DFT results

Crystal, Functional, Remark, "ΔE_hop, second easiest direction [eV]"
"a single Mo adatom on Si(100)-(2×1), with one H on each dimer atom", rev-vdW-DF2, "the same calculation in r2SCAN+rVV10 missed its lab check on barriers; the adatom is metastable, as it's lower once it enters or rearranges the surface; it may sink or react before it hops; it lies within the top layers, so is no ordinary adatom; it has partly or wholly broken a bond of the surface; assumes that the spin changes freely along the path", 1.439